DFT results

formula	space group	system	functional	remark	result
BaMn2As2	I4/mmm	no spin	AM05	-	density of states N(E) averaged over approximately EF ± 0.4 eV 1.339 states/eV per atom
tetragonal HfNb2O8Zr	No. 115	-3% (001) biaxial strain	GGA-PBE	doubtful	density of states N(E) averaged over approximately EF ± 0.4 eV 0.547 states/eV per atom
monoclinic Mo2N3Ti	No. 10	-	rSCAN	-	density of states N(E) averaged over approximately EF ± 0.4 eV 0.629 states/eV per atom
hexagonal N2WZr	No. 174	-0.5% (10-10) biaxial strain	GGA-PBE	-	density of states N(E) averaged over approximately EF ± 0.4 eV 0.163 states/eV per atom; strain energy 1.072 meV atom⁻¹; ⟨σ∥⟩ (tension positive) -2.745 GPa
ThGa2C	R-3m	-	r²SCAN+SOC	-	density of states N(E) averaged over approximately EF ± 0.4 eV 0.377 states/eV per atom
trigonal C2NbSi	No. 156	-	optB86b-vdW	-	density of states N(E) averaged over approximately EF ± 0.4 eV 0.244 states/eV per atom
cubic K3N12W4	No. 229	at p = 8 GPa	DFT-LDA	-	density of states N(E) averaged over approximately EF ± 0.4 eV 0.690 states/eV per atom
trigonal HfS4W	No. 164	-	PBE+D3(BJ)	-	density of states N(E) averaged over approximately EF ± 0.4 eV 0.125 states/eV per atom
trigonal Hg8SSe6W	No. 156	-	rVV10	-	density of states N(E) averaged over approximately EF ± 0.4 eV 0.448 states/eV per atom
orthorhombic NbReS2Te2	No. 31	+1.2% (001) biaxial strain	r²SCAN+D3(BJ)	-	density of states N(E) averaged over approximately EF ± 0.4 eV 0.348 states/eV per atom; strain energy 3.718 meV atom⁻¹; ⟨σ∥⟩ (tension positive) 2.163 GPa
hexagonal C3V2W	No. 190	using the V2WN3 cell parameters	GGA-PBEsol	-	density of states N(E) averaged over approximately EF ± 0.4 eV 0.705 states/eV per atom
orthorhombic CuO2Sn	No. 25	-	DFT-LDA	-	density of states N(E) averaged over approximately EF ± 0.4 eV 0.408 states/eV per atom; max. atomic spin moment ms 0.000 μ_B
cubic nickel	No. 225	antiferromagnetic order between adjacent (111) planes	WC	doubtful	density of states N(E) averaged over approximately EF ± 0.4 eV 2.053 states/eV per atom
monoclinic HfNb3O8	No. 8	-	GGA-PBEsol	doubtful	density of states N(E) averaged over approximately EF ± 0.4 eV 0.391 states/eV per atom
orthorhombic CoNi2RuSi8	No. 65	at p = 12 GPa	revPBE	-	density of states N(E) averaged over approximately EF ± 0.4 eV 0.242 states/eV per atom
Si3C2Ge	Cm	-2.4% biaxial strain in the (001) plane	GGA-PBE	doubtful	density of states N(E) averaged over approximately EF ± 0.4 eV 0.143 states/eV per atom